crystal; symmetry; case; theory; remark; result
Ta5Sb4; I4/m; (001) surface, 7.0 Å film; hybrid DFT (HSE06); -; density of states within about 0.2 eV of the Fermi energy 0.592 states/eV per atom
La2Sc4Ge3O2; I4/mmm, No. 139; (101) surface, 4.2 Å slab; DFT-PBEsol; -; density of states within about 0.2 eV of the Fermi energy 0.931 states/eV per atom
Co2PtNi; I4/mmm, No. 139; -; MS1; -; "density of states within about 0.2 eV of the Fermi energy 0.806 states/eV per atom; Fermi velocity averaged over the Fermi surface 3.649 10⁵ m/s; spin polarization near the Fermi level -57.24 %; largest local magnetic moment (spin contribution) 1.994 Bohr magnetons"
Pt3Pd7; C2/m, No. 12; -; r²SCAN+SOC; -; density of states within about 0.2 eV of the Fermi energy 1.633 states/eV per atom
TaRu5Si4; P4/mmm, No. 123; -; SOGGA; doubtful; density of states within about 0.2 eV of the Fermi energy 0.334 states/eV per atom
Y5GeTe4; I4/m, No. 87; (001) surface, 6.0 Å slab; r²SCAN+rVV10; -; density of states within about 0.2 eV of the Fermi energy 0.515 states/eV per atom
V3W3Mo; P-1, No. 2; (001) surface, 12.1 Å slab; hybrid DFT (HSE06); -; density of states within about 0.2 eV of the Fermi energy 0.534 states/eV per atom
MgAlB4; P6/mmm, No. 191; (11-20) surface, 9.1 Å slab; hybrid DFT (HSE06); -; density of states within about 0.2 eV of the Fermi energy 0.134 states/eV per atom
SrLa2Ag; P4mm, No. 99; (110) surface, 8.0 Å slab; DFT (r2SCAN); -; density of states within about 0.2 eV of the Fermi energy 1.161 states/eV per atom
YRh2B2C; I4/mmm, No. 139; (100) surface, 5.6 Å slab; HISS+SOC; -; density of states within about 0.2 eV of the Fermi energy 0.217 states/eV per atom
Sc2RuZn2; I4/mmm, No. 139; -; HSE12s; doubtful; density of states within about 0.2 eV of the Fermi energy 0.250 states/eV per atom
HfTi6Sn4; R-3m, No. 166; (10-11) surface, 9.5 Å slab; DFT-PBEsol; -; density of states within about 0.2 eV of the Fermi energy 1.060 states/eV per atom